{"formula": "CCHCHCC* dissociation into CCHCHC* and C* on Ru(0001)", "xc": "non-spin-polarized r²SCAN+rVV10//rev-vdW-DF2", "remark": "the same calculation in rev-vdW-DF2 missed its lab check; these minima needn't be the lowest", "intrinsic forward barrier from the minimum immediately before the transition state [eV]": 0.871, "reverse reaction barrier, E_b,rev, from the minimum reached by downhill relaxation from the TS to the product side [eV]": 1.574}
{"formula": "scission of the Si-N bond of Si(NHSiH₃)₂F-NHSiH₃ (a Si3N4 model cluster) by HF₂⁻ in aqueous solution", "case": "3 extra explicit H2O, [etchant] = 1 M, associative pathway", "xc": "ωB97M-V/SMD//B3LYP-D4", "remark": "this method missed its lab check; ωB97M-V's Si-N barriers are far below those from measured etch rates", "gas-phase electronic contribution to the activation free energy at 25 °C [kJ mol⁻¹]": -104.3, "continuum solvation contribution to the Gibbs energy of activation at 25 °C [kJ mol⁻¹]": 83.4, "zero-point energy contribution to the Gibbs free energy of activation at 25 °C [kJ mol⁻¹]": 7.2, "thermal enthalpy contribution to the Gibbs free energy of activation at 25 °C [kJ mol⁻¹]": 1.3, "−TΔ‡S (25 °C) [kJ mol⁻¹]": 49.8}
{"formula": "HI adsorbed on α-quartz SiO2(0001) with 9.7 geminal silanols per nm²", "case": "coverage 0.70 per nm², intact", "xc": "r²SCAN+rVV10", "remark": "this method missed its lab check", "E_slab+ads − E_slab − E_ads,free [eV]": -0.25}
{"formula": "Si₂N₂O", "sg": "Cmc2₁, no. 36", "case": "hydrogen-nitrogen pair (Hᵢ–N(O)), charge 0, Cs symmetry, atom: the defect's H, with 1 N as neighbours", "xc": "r²SCAN", "single-atom spring constant k_max along the stiffest direction with all other atoms clamped [eV/Å²]": 42.8, "intermediate principal value of the onsite force-constant tensor Φ_ii (all other atoms clamped) [eV/Å²]": 5.02, "self-force constant along the softest principal axis with the rest of the lattice frozen [eV/Å²]": 0.48, "harmonic zero-point energy difference (H minus D) [meV]": 87}
{"formula": "the reaction Ta(NH2)Br3* + H* → Ta(NH2)Br2* + HBr* on N-terminated ε-TaN(10-11)", "xc": "r²SCAN+rVV10//rev-vdW-DF2", "remark": "the same calculation in rev-vdW-DF2 missed its lab check; the surface itself rearranges; only an estimate, as no saddle converged", "activation energy relative to the separately adsorbed reactants [eV]": 6.33}
{"formula": "rutile SnO₂", "case": "titanium dopant on a tin site, charge +1, spin 1/2, about C2v symmetry, nucleus: O with 2 Sn at 2.20 Å and 1 Ti at 2.21 Å, with the most spin", "xc": "HSE", "atomic p spin population ρ_p (PAW sphere) [electrons]": 0.709}
{"formula": "amorphous HfO₂ with an OH coverage of 6.7 nm⁻²", "case": "etch step *Hf + *OH + HI(g) → *Hf-I + H2O(g) (HI turning OH into H2O), in-plane supercell area: 1.19 nm2", "xc": "HSE06-D3(BJ)//r²SCAN+rVV10", "remark": "not checked against measurements; one patch of a glass that a learned potential made", "energy of reaction between the separated reactants and the separated products [eV]": -0.80, "reaction energy from the separated reactants to the separated products, at the best site found [eV]": -0.87, "reaction energy to the adsorbed products, referenced to the separated reactants, excluding desorption [eV]": -1.56, "product desorption energy [eV]": 0.76}
{"formula": "the reaction Al(C2H5)2* → Al(C2H5)* + C2H5* on Al/Sc-terminated Al3Sc(111)", "xc": "rev-vdW-DF2", "remark": "this method puts whole depositions too far uphill", "reaction energy with each species adsorbed separately [eV]": 0.02}
{"formula": "4H-SiC", "case": "hydrogen-oxygen pair (Hᵢ–O(C)), 4H polytype, charge -1, C1 symmetry, local vibrational mode: the 4th highest of 4, an asymmetric Si-O-Si stretch", "xc": "r²SCAN", "remark": "may lie within the host's longitudinal optical band", "fraction of the mode's kinetic energy localized on the defect's O atom": 0.58, "mode KE fraction on one Si (1.62 Å from defect O)": 0.12, "mode KE fraction on one Si (1.64 Å from defect H)": 0.04, "fraction of the mode's kinetic energy localized on the defect's H atom": 0.03, "tilt of the defect O atom's oscillation direction away from the c-axis [degrees]": 25}
{"formula": "bond scission in CCHCHCHCHC* yielding CCHCHCHCC* + H* on Si-terminated TiSi(210) (axes chosen so that b < c < a)", "xc": "harmonic transition-state theory on RPBE//rev-vdW-DF2", "log10 of the rate constant of the forward reaction in s⁻¹ at 200 °C": 0.0, "log10 of the rate constant of the forward reaction in s⁻¹ at 300 °C": 2.3, "log10 of the rate constant of the forward reaction in s⁻¹ at 400 °C": 4.0, "lg(k_rev/s⁻¹) at 300 °C, site-normalised, unit coverages": 6.7}
{"formula": "InGaZnO₄ (indium gallium zinc oxide)", "sg": "P2/m, no. 10", "case": "vacancy-hafnium pair (v(O)–Hf(In)), ordered cation arrangement, In site coordinated by 6 O (mean bond 2.19 Å), O site coordinated by 1 Ga + 3 In (mean bond 2.15 Å), magnetization 0 μB in the +3 charge state and 1 μB in the +2 charge state", "xc": "HISS", "remark": "one charge is never the lowest (negative U); the pair isn't bound at some charges", "generalised configuration coordinate offset ΔQ between the +3 and +2 charge states [amu^½ Å]": 4.22, "peak atomic displacement for the +3/+2 charge-state pair [Å]": 0.22}
{"formula": "elementary step CH₃CH₂CH₂* + * → CH₃CHCH₂* + H* on Ir(111)", "xc": "harmonic transition-state theory on optB88-vdW//rev-vdW-DF2", "remark": "the same calculation in rev-vdW-DF2 missed its lab check on barriers", "log10 of the rate constant of the forward reaction in s⁻¹ at 200 °C": 8.8, "log10 of the rate constant of the forward reaction in s⁻¹ at 300 °C": 9.5, "log10 of the rate constant of the forward reaction in s⁻¹ at 400 °C": 10.0, "lg(k_rev/s⁻¹) at 300 °C, site-normalised, unit coverages": 6.4}
{"formula": "Mo(CH₃)I₃* + H* -> MoI₃* + CH₄* on Mo (110)", "xc": "harmonic transition-state theory on r²SCAN+rVV10//rev-vdW-DF2", "remark": "the same calculation in rev-vdW-DF2 missed its lab check on barriers; a bond is so stretched that an adsorbate may be little more than its pieces; the path may rise further; only an estimate, as no saddle converged", "lg(k_rev/s⁻¹) at 300 °C, site-normalised, unit coverages": 4.8}
{"formula": "electron-impact fragmentation of Si₂F₆ gas into the cation SiF₃SiF₂⁺ and the atomic anion F⁻", "case": "parent molecule: hexafluorodisilane", "xc": "ωB97M-V//ωB97X-D3(BJ)", "remark": "not checked against measurements", "thermochemical threshold at 0 K [eV]": 11.61}
{"formula": "[MgF(OH)(H₂O)₄](aq) (distorted O_h, singlet) → [MgF(OH)(H₂O)₃](aq) (TBP, singlet)", "case": "mass-balanced with liquid-phase water", "xc": "PBE0-D3(BJ)/SMD//B3LYP-D4 with no outer waters", "remark": "not checked against measurements", "ΔG⦵ at 25 °C [kJ mol⁻¹]": -7.7}
{"formula": "wurtzite Al0.67Sc0.33N with Mg on 8.33% of the cation sites and Ti on 8.33% of the cation sites", "case": "stress-free, one quasi-random Al24Sc16Ti4Mg4N48 cell", "xc": "GGA-PBEsol", "remark": "not checked against measurements", "a [Å]": 3.354, "cell length c [Å]": 4.789}